- CuBaO2 (Cmcm): an independent-particle absorption spectrum (r2SCAN+U) theoretical maximum solar cell efficiency for a film 100 nm thick 24.3 %